[r²SCAN] monoclinic HfO₂, carbon interstitial, μ_tot(q = +3) = 1 μB, μ_tot(q = +2) = 0 μB, q = +2 in a metastable atomic configuration (remark: one charge is never the lowest (negative U); this method missed its lab check): trap level Et − Ev (3+/2+) = 1.62 eV, trap depth Ec − Et (3+/2+) = 2.97 eV
[DD-r²SCAN] 3C-SiC in F-43m, interstitial Si, in its lowest form at each charge (remark: not checked against measurements): trap level Et − Ev (4+/3+) = 1.66 eV, pressure derivative of the (+4/+3) level position above the valence-band maximum = -4 meV/GPa, d[EC − ε(+4/+3)]/dP = 2 meV/GPa
[HSE06] magnesium atom replacing molybdenum in a free-standing 2H-MoS₂ monolayer (remark: a charge is only barely stable; such values missed their lab check): trap level Et − Ev (−/2−) = 2.22 eV, trap depth Ec − Et (−/2−) = 0.01 eV, defect level ε(-1/-2) with respect to the vacuum level = -4.16 eV